With r²SCAN+U, we obtain for CoScZrO5 (P21/c) a magnetic moment per atom of 0.00 μ_B/atom. Calculations on LaNi2Au3Sb4 (R-3m) with r²SCAN+rVV10 yield a magnetic moment per atom of 0.00 μ_B/atom. With r²SCAN, we obtain for ZnGeSiO5 (R3) a magnetic moment per atom of 0.00 μ_B/atom. Calculations on InZrTaN4 (Imma) with r²SCAN yield a magnetic moment per atom of 0.00 μ_B/atom. With r²SCAN+rVV10, we obtain for CoBSe3 (C2/m) a magnetic moment per atom of 0.07 μ_B/atom. Calculations on ScCrF5 (C2/m) with r²SCAN+U yield a magnetic moment per atom of 0.00 μ_B/atom. With optB86b-vdW, we obtain for Ga2GeSi2Te3 (P-3m1) a magnetic moment per atom of 0.00 μ_B/atom. With r²SCAN, we obtain for Sc4Mg3Ag3 (Amm2) a magnetic moment per atom of 0.00 μ_B/atom. With r²SCAN+rVV10, we obtain for BiGa3O6 (Pbcm) a magnetic moment per atom of 0.00 μ_B/atom. With r²SCAN, we obtain for Sr3YFeN4 (P-1) a magnetic moment per atom of 0.23 μ_B/atom. With r²SCAN, we obtain for W7Ge (P4/mmm) a magnetic moment per atom of 0.00 μ_B/atom. Calculations on PdTiO4 (I-4m2) with r²SCANh yield a magnetic moment per atom of 0.00 μ_B/atom. With GGA-PBEsol, we obtain for Zr3CoC3 (Pmmm) a magnetic moment per atom of 0.00 μ_B/atom. With r²SCAN+U, we obtain for ordered CoIn0.5Al0.5O3 (C2/m) a magnetic moment per atom of 0.00 μ_B/atom. With r²SCAN, we obtain for NbGe5 (P-1) a magnetic moment per atom of 0.00 μ_B/atom. With r²SCAN, we obtain for TcRu3 (Pmmn) a magnetic moment per atom of 0.00 μ_B/atom. With r²SCAN, we obtain for BaTa3Zn5 (P6/mmm) (remark: the magnetic order is undecided) a magnetic moment per atom of 0.04 μ_B/atom. With r²SCAN+rVV10, we obtain for RuIr2O7 (C2221) a magnetic moment per atom of 0.00 μ_B/atom. With r²SCAN, we obtain for V2NiH6 (P21/m) a magnetic moment per atom of 0.00 μ_B/atom. With r²SCAN, we obtain for MnGaPo2 (P21/m) a magnetic moment per atom of 0.00 μ_B/atom. With r²SCAN, we obtain for Cs2SrSnI6 (P21/c) a magnetic moment per atom of 0.00 μ_B/atom. With r²SCAN+rVV10, we obtain for BaAgCuSiSe4 (I-4) a magnetic moment per atom of 0.00 μ_B/atom. Calculations on Co3GaGe3 (P-1) with r²SCAN (remark: the magnetic order is undecided) yield a magnetic moment per atom of 0.00 μ_B/atom. Calculations on CdGeN2 (I-42d) with r²SCAN+rVV10 yield a magnetic moment per atom of 0.00 μ_B/atom. Calculations on 2H delafossite AgAlO2 with r²SCAN yield a magnetic moment per atom of 0.00 μ_B/atom. Calculations on Mo5O12 (Pbcn) with r²SCAN+U yield a magnetic moment per atom of 0.00 μ_B/atom. Calculations on VAu (P4/nmm) with r²SCAN yield a magnetic moment per atom of 0.00 μ_B/atom. With r²SCAN+U, we obtain for ZrV2O6 (I4/mmm) a magnetic moment per atom of 0.00 μ_B/atom. With r²SCAN, we obtain for HgF2 (Cmce) a magnetic moment per atom of 0.00 μ_B/atom. With r²SCAN+U, we obtain for LiMoO3 (Cc) (remark: the magnetic order is undecided) a magnetic moment per atom of 0.00 μ_B/atom. With r²SCAN+rVV10, we obtain for Pd2Hg3 (P4/nmm) a magnetic moment per atom of 0.00 μ_B/atom. With r²SCAN, we obtain for monoclinic InVO4 (C2/m) a magnetic moment per atom of 0.00 μ_B/atom.